{"compound": "LiIn7Ge7O24(SO4)", "space_group": "P1", "method": "r2SCAN", "volume [Å³ per atom]": 12.7}
{"compound": "BHfHg", "space_group": "#164", "system": "(0001) face", "method": "r2SCAN", "remark": "on (0001), next to Hg", "barrier to splitting gaseous H2 in r2SCAN [eV]": 0.92, "transition-state energy for splitting H2 in r2SCAN [eV]": 0.92, "energy of H2's fragments side by side in r2SCAN [eV]": 0.30}
{"compound": "Na2PSSe2", "space_group": "#12", "method": "HSE06", "calculated band gap [eV]": 2.89}
{"compound": "Be5Sb2Te4", "space_group": "#62", "method": "r2SCAN+rVV10", "density [g/cm³]": 5.16, "energy above competing phases [meV/atom]": 29, "cohesive energy [eV/atom]": 3.49}
{"compound": "BPt4Y", "space_group": "#191", "method": "r2SCAN", "density [g/cm³]": 15.11, "energy above competing phases [meV/atom]": 59, "cohesive energy [eV/atom]": 6.33, "states at Fermi level [per eV per atom]": 0.31}
{"compound": "Ba4Bi3KSr3Te3", "space_group": "#146", "system": "neutral Te monovacancy (VTe), μ_Te at the Te-rich limit", "method": "r2SCAN+rVV10", "formation energy [eV]": 4.53}
{"compound": "C12Hf18Te5", "space_group": "#162", "method": "r2SCAN", "volume [Å³ per atom]": 16.1}
{"compound": "CoMn4Pb2", "space_group": "#140", "method": "r2SCAN", "bulk modulus [GPa]": 57}
{"compound": "NbO2Br", "space_group": "Pnma", "method": "r2SCAN+rVV10", "volume [Å³ per atom]": 17.3}
{"compound": "AlO3Sb", "space_group": "#148", "method": "r2SCAN+rVV10", "volume [Å³ per atom]": 13.9}
{"compound": "RuSiY", "space_group": "#129", "method": "r2SCAN", "shear modulus [GPa]": 65, "Young's modulus [GPa]": 163}
{"compound": "AlAs3HgSi", "space_group": "#21", "method": "HSE06", "calculated least direct gap [eV]": 0.75, "calculated band gap with spin-orbit coupling [eV]": 0.66}
{"compound": "Rh3TiZn2", "space_group": "#129", "method": "r2SCAN", "volume [Å³ per atom]": 13.6}
{"compound": "MoO6Te", "space_group": "#15", "method": "r2SCAN+U", "formation energy [eV per atom]": -1.45}
{"compound": "Lu2Zn6Th2O6S7", "space_group": "P-4m2", "method": "r2SCAN", "volume [Å³ per atom]": 18.1}
{"compound": "Mo2O9S", "space_group": "#2", "method": "HSE06+D3", "volume [Å³ per atom]": 12.7}